Simulation summary

Within r2SCAN+rVV10, Tm5Sb3 (space group P63/mcm, no. 193) is found to have a first-neighbor distance r(Tm–Sb) of 2.99 Å and a shortest Tm–Tm bond length of 3.07 Å.

Pd14AgSn (space group P4/mmm, no. 123) was studied in r2SCAN, where its C_abs/V of a small sphere in water (400–700 nm) equals 18 μm²/μm³ and its C_abs/V of a small sphere in water (700–1350 nm) equals 3.6 μm²/μm³.

MgIrSn (space group F-43m, no. 216) was studied in r2SCAN, where its bare Drude plasma energy equals 6.68 eV, its lowest plasmon frequency equals 4.24 eV, its width Δ(ħω) of the transparency band above the plasmon equals 0.00 eV, its localised surface plasmon Q factor (−ε1/ε2) for 633 nm light equals 0.69, its solar absorptivity of the opaque material equals 32 % and its T_lum (film thickness 10 nm) equals 33 %.

Within r2SCAN+rVV10, LiTl2AsBr6 (space group R-3, no. 148) is found to have a Br quadrupolar coupling magnitude of 216 MHz and a maximum bromine nuclear quadrupole resonance (NQR) frequency of 108 MHz.

CsAuCl2 (space group R-3m, no. 166) was studied in r2SCAN+rVV10, where its conduction-band effective mass equals 0.85 m0.

Within r2SCAN+U, Cu3NiO(PO4)2 (space group P21/c, no. 14) is found to have a ΔE_hull of 5 meV/atom and a density of 4.76 g/cm3.

LaIrZnGe2 (space group I-4m2, no. 119) was studied in r2SCAN, where its interband part of Im ε(ω) at a photon energy of 0.5 eV equals 50, its interband part of Im ε(ω) at a photon energy of 0.75 eV equals 38, its interband part of Im ε(ω) at a photon energy of 1 eV equals 34, its interband part of Im ε(ω) at a photon energy of 1.25 eV equals 23, its interband part of Im ε(ω) at a photon energy of 1.5 eV equals 23 and its interband part of Im ε(ω) at a photon energy of 2 eV equals 19.

Zr2Rh3Sn2 (space group R3m, no. 160) was studied in r2SCAN, where its intraband plasma frequency equals 1.69 eV, its r.m.s. Fermi speed equals 2.01 ×10⁵ m/s, its interconnect figure of merit ρλ equals 36.3 ×10⁻¹⁶ Ω m², its ωp,min equals 1.63 eV, its maximum plasma frequency equals 1.72 eV and its resistivity–mean free path product along the best axis equals 35.4 ×10⁻¹⁶ Ω m².

RbAlP2S7 (space group C2, no. 5) was studied in r2SCAN+rVV10, where its electron effective mass along an axis tilted 11 degrees from [101] equals 0.56 m0, its effective electron mass in the b direction equals 3.4 m0 and its me* at 21° from c equals 3.9 m0.

Within HSE06, Cs2U3PuO12 (space group R-3m, no. 166) is found to have a computed smallest valence-to-conduction band separation at the same k-point of 3.25 eV.

CrSiF6·4H2O (space group P21/c) was studied in r2SCAN+U+rVV10, where its ΔE_hull equals 9 meV/atom and its density equals 2.50 g/cm3.

Cs6ZnFeO5 (space group Cm, no. 8) was studied in r2SCAN+U+rVV10, where its electron DOS mass mde equals 0.47 m0, its NC (300 K) equals 8e+18 cm⁻³, its energy offset of the next same-spin conduction band equals 0.42 eV, its hole effective mass equals 39 m0, its valence band DOS mass equals 14 m0 and its hole effective density of states (Nv) at 300 K equals 1.4e+21 cm⁻³.